DFT results

Task: estimate the r2SCAN+rVV10 result for a free-standing (111) slab of cubic (Fm-3m) HfO₂ with 4 cation layers (clean slab with symmetry constraints) (remark: not checked against measurements; keeps its phase only while its symmetry is held).
Answer: surface energy (mean of both faces) 1.34 J m⁻², ΔE vs. bulk monoclinic (P21/c) 663.5 meV per cation, relative energy (vs. this slab's lowest-energy structure found) 21 meV per cation and absolute vacuum-level difference between the two surfaces 0.00 eV

Task: estimate the HSE06 on r2SCAN geometries result for an O atom (bonded to 1 In and 2 Zn; to 2 In and 2 Zn without the defect; 3.08 Å from the defect) at interstitial H (charge -1; as H on metal; nearest metals Zn at 1.5 Å, In at 2.2 Å, Zn at 2.5 Å, In at 2.6 Å and Zn at 2.8 Å) in In-Zn-O in the amorphous phase (In:Zn at. ratio 1:2) (remark: such values missed their lab check; a learned potential made the glass; usually not the lowest form at this charge; includes a lasting rearrangement of the glass).
Answer: ¹⁷O NMR quadrupolar coupling parameter C_Q -2.55 MHz

Q: What does transition-state theory on optB88-vdW//r2SCAN+rVV10 give for the reaction Cl* + aniline → NHPh* + HCl on low-cristobalite SiO₂(101) carrying 4.9 surface-bound Cl per nm² (cell footprint 1.63 nm², gas pressure set to 10 Pa) (remark: not checked against measurements)?
A: The Arrhenius activation energy for desorption of the gaseous product at 250 °C is 0.27 eV and the log10 of the first-order rate constant for desorption of the gaseous product in s⁻¹ at 250 °C is 12.4.

Task: estimate the DFT (r2SCAN) result for an H atom (neighbours Zn at 1.67 Å (which has 2 O), Zn at 1.75 Å (4 O); nearest O at 2.66 and 2.82 Å; H at 1.80 Å) at an O vacancy holding two H (charge +1; as two H on metals; the missing O was bonded to 1 Ga and 2 Zn; nearest metals Zn at 1.7 Å, Zn at 2.6 Å, Ga at 3.5 Å, Zn at 3.5 Å and Zn at 3.5 Å) in amorphous-phase InGaZnO₄ (remark: a learned potential made the glass; this form is never the stable one in HSE06).
Answer: s-projected atomic spin population (PAW sphere) 0.121 electrons

Task: estimate the DFT (r2SCAN) result for interstitial C in α-Al2O3 (R-3c) (charge 0, atom: C with 1 O at 1.31 Å and 2 Al at 1.91 to 1.96 Å, part of the defect).
Answer: QTAIM atomic charge of C in the ground state -0.34 e

Task: estimate the RPBE//rev-vdW-DF2 result for SiCl2N(C(CH3)(NCH3))(CH3) adsorbed on Ni/Si-terminated NiSi(010) (axes b < a < c) (remark: the same calculation in rev-vdW-DF2 missed its lab check).
Answer: formation energy with respect to gaseous CH₄, NH₃, SiH₄, HCl and H₂ 3.23 eV

Task: estimate the LAK on r2SCAN geometries result for an O atom (bonded to 4 In; 3.13 Å from the defect) at an O vacancy (charge +2; the missing O was bonded to 2 In and 1 Zn; nearest metals In at 2.2 Å, Zn at 2.4 Å, In at 2.4 Å, In at 3.1 Å and Zn at 3.2 Å) in amorphous multicomponent oxide with In, Ga and Zn cations in a mole ratio of 2:1:1 (remark: such values missed their lab check; a learned potential made the glass).
Answer: ¹⁷O NMR quadrupolar coupling parameter C_Q -1.84 MHz

Task: estimate the PBEsol + a Boltzmann size-effect model result for CaCu₅ (P6/mmm) (orientation-averaged, single crystal, diffuse surface scattering (p = 0)) (remark: not checked against measurements; its bulk resistivity comes from a calculation that missed its lab check).
Answer: square-wire resistivity at 295 K and 5 nm linewidth 25.6 μΩ·cm, square-wire resistivity at 295 K and 10 nm linewidth 15.5 μΩ·cm, square-wire resistivity at 295 K and 20 nm linewidth 10.4 μΩ·cm and square-wire resistivity at 295 K and 50 nm linewidth 7.26 μΩ·cm

Task: estimate the binary-encounter-Bethe (BEB) theory on Hartree-Fock orbitals with an ωB97M-V threshold result for gaseous GeOI2 (name: diiodooxogermanium) (remark: not checked against measurements).
Answer: k_ion (Maxwellian electrons, k_BT = 2 eV) 4.4e-16 m³/s, k_ion (Maxwellian electrons, k_BT = 3 eV) 3.6e-15 m³/s, k_ion (Maxwellian electrons, k_BT = 5 eV) 2.3e-14 m³/s and k_ion (Maxwellian electrons, k_BT = 10 eV) 1.1e-13 m³/s

Q: What does r2SCAN ΔSCF give for a Ga atom (neighbours O at 1.88, 1.88, 1.90 and 2.28 Å; H at 1.61 Å; nearest metal Ga at 2.97 Å; 1.61 Å from the defect) at an O vacancy holding one H (charge +1; as H on metal; the missing O was bonded to 3 Ga; nearest metals Ga at 1.8 Å, Ga at 2.2 Å, Ga at 2.4 Å, Ga at 3.3 Å and Ga at 3.5 Å) in Ga-Zn-O in the amorphous phase (Ga:Zn at. ratio 5:1) (remark: not checked against measurements; a learned potential made the glass; without the cell's charged background, about 0.2 eV higher per unit of positive charge)?
A: The Ga 2p chemical shift in binding energy, referenced to the average of all Ga sites in the defect-free film is 0.29 eV.

Q: What does HSE06 on r2SCAN+rVV10 geometries give for α-PbO₂-type TiO₂ with 2 Al substituted for Ti and 1 O vacancy per 16 formula units (space group P1, single quasi-random configuration, relaxed stress-free cell) (remark: not checked against measurements; the α-PbO2-type cell's phonons weren't tested)?
A: The calculated band gap E_g is 4.21 eV.

Q: What does r2SCAN with HSE06 band edges give for S on O's site in HfZrO4 (P21) (an ordered alloy, on the 2a site with 2 Zr + 1 Hf + 1 O neighbours at a mean 2.21 Å, in the growth that favours it most, with chemical potentials relative to the elements of -0.11 eV for S and -2.95 eV for O) (remark: an unsure finite-size correction; not checked against measurements)?
A: The defect formation energy at the valence band maximum (q = +4) is -4.05 eV.

Task: estimate the harmonic transition-state theory on rev-vdW-DF2 result for the conversion of adsorbed Ti(NH)I to adsorbed Ti(HI)N on the N/Ti-terminated TiN(100) surface (remark: this method missed its lab check on barriers).
Answer: log10 of the rate constant of the forward reaction in s⁻¹ at 200 °C -17.6, log10 of the rate constant of the forward reaction in s⁻¹ at 300 °C -12.2, log10 of the rate constant of the forward reaction in s⁻¹ at 400 °C -8.3 and lg(k_rev/s⁻¹) at 300 °C 10.7

Q: What does LC-ωPBE-D3(BJ)/SMD//B3LYP-D4 give for the Hf–O cleavage reaction Hf(OH)₃–OSi(OH)₃ + HF + H₃O⁺ in water (hafnium silicate cluster model) (with 3 extra waters treated explicitly, 1 mol L⁻¹ preassembled etchant, metal first coordinates the incoming group) (remark: this method missed its lab check; the metal has fewer neighbors than in many solids, so may react far more easily than its film; the metal may hold too few waters; ωB97M-V's barriers on metals are below measured ones; forms with a further bridge, which can be much lower, were left out)?
A: The maximum Gibbs energy rise from the reactants or any minimum to a later transition state at 25 °C is 65.5 kJ/mol and the log10 of the reaction rate per bond in 1/s from the Eyring equation at 25 °C with the preassociated etchant complex at 1 M is 1.3.

Q: What does hybrid DFT (HSE06) give for substitutional nitrogen on the selenium sublattice of an unsupported 2H-WSe₂ monolayer at 2% tensile biaxial strain (remark: such values missed their lab check)?
A: The E(+/0) - E_VBM is -0.06 eV, the E_CBM - E(+/0) is 1.85 eV, the (+1/0) charge transition level relative to the vacuum level is -5.62 eV, the E(0/-) - E_VBM is 0.90 eV, the E_CBM - E(0/-) is 0.89 eV and the (0/-1) charge transition level relative to the vacuum level is -4.66 eV.

Task: estimate the HSE06 on r2SCAN+rVV10 geometries result for polar o-Hf₀.₅Zr₀.₅O₂ co-doped with cation-site Sc (6.25%) and anion-site F (3.12%) (zero external stress, single Hf₁₅Zr₁₅Sc₂O₆₂F₂ SQS cell, lowest-lying free (unconstrained) switching path found, 32-f.u. cell) (remark: not checked against measurements).
Answer: switching barrier E_b 59.8 meV per formula unit

Task: estimate the rev-vdW-DF2 result for the surface reaction AlCl(ads) + H(ads) → Al(ads) + HCl(ads) on Mo(110) (remark: this method puts whole depositions too far uphill).
Answer: reaction energy E_rxn, non-interacting separate adsorbates 2.13 eV

Q: What does ωB97M-V/SMD//B3LYP-D4 give for aqueous H₂O₂/F⁻ oxidation of the Ge-Si bond in a GeH₂(SiH₃)-SiH₃ cluster representing SiGe (3 extra explicit H2O, preassociated etchant at 1 mol/L, multistep oxidation) (remark: this method missed its lab check)?
A: The Gibbs energy of the fourth transition state relative to the separated reactants (Ge-O forms, O-O breaks and H transfer, 25 °C) is 95.2 kJ/mol and the Gibbs free energy of the product complex relative to the separated reactants at 25 °C is -391.6 kJ/mol.

Q: What does r2SCAN+rVV10 give for a Hf atom (in C7H11HfN; bonded to N and 5 C, and to 2 O of the surface) of the adsorbed product of the step O-H* + O-Hf(C5H5)(NMe2)2* → (O)2Hf(C5H5)(NMe2)* + HNMe2 (earlier: HfCp(NMe2)3 binds at O-H and loses NMe2 as HNMe2) on hydroxylated (1̄11) surface of monoclinic ZrO₂ with 4.5 bridging OH groups per nm² (adsorbed at an areal density of 0.75/nm²) (remark: the product may have lower forms)?
A: The Hf-N bond distance is 2.12 angstrom, the min. Hf-C bond distance is 2.53 angstrom, the d_max(Hf–C) is 2.55 angstrom, the distance from Hf to the nearest surface O atom is 1.90 angstrom, the largest Hf(adsorbate)–O(surface) bond distance is 1.96 angstrom and the height along the surface normal, measured from the adsorbate-free slab's topmost heavy atom is 1.1 angstrom.

Q: What does transition-state theory on r2SCAN+rVV10 give for the reaction Hf(MeCp)2Me(OMe) → Hf(MeCp)2(OMe)* + Me* (Hf(MeCp)2Me(OMe) = methoxo(methyl)bis(methylcyclopentadienyl)hafnium) at a full inhibitor layer of acetic acid (bound by AcOH → C2H3O2* + ½ H2; 7.6 per nm²) on clean (0001) facet of Ru (cell footprint 1.57 nm², gas pressure set to 10 Pa) (remark: not checked against measurements; a surface atom is drawn up, over an unknown barrier; from a constrained structure, not a true saddle; with estimated vibrations)?
A: The log10 of the first-order pre-exponential factor for reaction of the adsorbed species in s⁻¹ at 250 °C is 10.4 and the log10 of the first-order rate constant for reaction of the adsorbed species, in s⁻¹, at 250 °C is -41.2.

Q: What does rev-vdW-DF2 give for CH₃* on Al/Co-terminated CoAl(110) (supercell area of 0.91 nm²) (remark: not checked against measurements)?
A: The E_ads per adsorbate at 9.9 nm⁻² (average, negative = bound) is -1.74 eV and the E_ads per adsorbate at 11.0 nm⁻² (average, negative = bound) is -1.56 eV.

Q: What does r2SCAN+rVV10 give for the etch step H2O2(g) → H2O (near the surface, with no covalent bond to it) + O (on its neighbour Ge and a further Si), with the surface's Ge-Si parted (the first reaction of H2O2 near the Si-Ge back bond of (*Ge)(*Si)(*SiH)SiH; Ge in place of one of the site's Si neighbours) on Si(100)-(2×1) slab fully H-capped at the dimers, one H per dimer atom (1.18 nm² supercell)?
A: The ZPE correction to E_a (from the adsorbed state) is -0.05 eV, the change in zero-point energy from the separated reactants to the transition state is -0.02 eV, the ZPE contribution to the adsorption energy of the unreacted adsorbed state is 0.03 eV and the zero-point correction to ΔE_r, infinitely separated reactants to product is 0.04 eV.

Q: What does RPBE//r2SCAN+rVV10 give for the reaction nPrCOOH → C4H7O2* + H* (by C-H scission; nPrCOOH = butanoic acid) on clean (111) facet of Cu (surface cell area 0.88 nm²) (remark: not checked against measurements)?
A: The adsorbed-product state energy with respect to the isolated reactants (with annealing of the surface) is 1.48 eV.

Q: What does optB86b-vdW on r2SCAN geometries give for the Mn(Ti) defect in TiAlN₂ (I4₁/amd) (ordered alloy) (remark: not checked against measurements)?
A: The Mn impurity formation energy, referenced to bulk Mn and bulk Ti is 3.05 eV.